Calculated properties

Task: estimate the r²SCAN result for Pd3RhNi (Cm).
Answer: average distance d_avg from Rh to the 12 nearest atoms 2.707 Å and average distance d_avg from Pd to the 12 nearest atoms 2.715 Å

Task: estimate the r²SCAN result for V4Co5RhPt2 (Cm).
Answer: average distance d_avg from Rh to the 12 nearest atoms 2.606 Å and average distance d_avg from Co to the 12 nearest atoms 2.577 Å

Task: estimate the r²SCAN result for MnRh2Pd6 (C2/m) (remark: not the ground state).
Answer: average distance d_avg from Rh to the 12 nearest atoms 2.733 Å